Calculated properties

- tetragonal RhPt5 intermetallic (P4/mmm, #123): r²SCAN+D3(BJ)-ATM+SOC volume 15.0 Å³/atom
- tetragonal potassium lithium oxide KLiO (P4/nmm, #129): DFT-PBEsol static permittivity 9.7